| crystal | symmetry | case | functional | remark | substitution energy E_sub [eV] |
|---|---|---|---|---|---|
| GaBNP | Pmc21 | Si substituting for B, 1 in 8 | PBEsol | - | 0.40 |
| hexagonal FrMnCl3 | No. 194 | Al(Mn), 1-in-6 replacement | PBEsol | - | -0.87 |
| Sr2PtZn3Ga4 | C222 | Au substituting for Zn (5-fold site), 1 in 9 | PBEsol | - | -0.70 |
| tetragonal Ni3Au4 | No. 139 | Ga(Au) (13-fold site), 1-in-20 replacement | PBEsol | - | -0.88 |
| cubic Zr2MoCu | No. 225 | W(Mo), 1-in-8 replacement | PBEsol | - | 0.36 |
| rhombohedral Be2H4BNO3F2 | No. 146 | Si(B), 1-in-4 replacement | r²SCAN-L | doubtful: it includes the strain energy of another functional's geometry | 2.06 |
| A15 Cr3Ge | - | Mn(Ge), 1-in-8 replacement | r2SCAN | - | 1.00 |
| LiNbO3-type magnesium titanium trioxide | No. 161 | As(Ti), 1-in-8 replacement | PBEsol | doubtful: two programs disagree under PBEsol | 6.74 |
| OII-hafnium(IV) oxide | - | Pd(Hf), 1-in-8 replacement | r²SCAN+D3(BJ)-ATM | - | 10.92 |
| hexagonal LaZnSi | No. 194 | In(Si), 1-in-12 replacement | LDA | doubtful: it includes the strain energy of another functional's geometry | 0.92 |
| cubic Au7Zn | No. 225 | Ga(Zn), 1-in-4 replacement | MS-B86bl | doubtful: it includes the strain energy of another functional's geometry | 0.09 |
| TiTaAl4 | Cmcm | Ag substituting for Ti, 1 in 6 | PET-MAD-S 1.6 (machine-learned potential) | - | 1.92 |
| monoclinic Ga3Al5As6Sb2 | No. 8 | Sn(Sb) (next to 3 Al and 1 Ga), 1-in-6 replacement | MACE-MPA-0 (machine-learned potential) | - | 0.69 |
| orthorhombic Ga3AlP3Sb | No. 38 | Sn(Al), 1-in-4 replacement | SevenNet-l3i5 (machine-learned potential) | - | 1.01 |
| Li3SrNb4O12 | Im-3 | P substituting for O, 1 in 24 | HSE06 | - | 5.89 |
| stannite copper cadmium tin selenide | No. 121 | P(Se), 1-in-16 replacement | PBEsol | - | 0.84 |